- monoclinic HfO2, point defect Ru_Hf: DD-RSH-CAM PL FWHM (300 K, electron capture, initial charge 0) 0.67 eV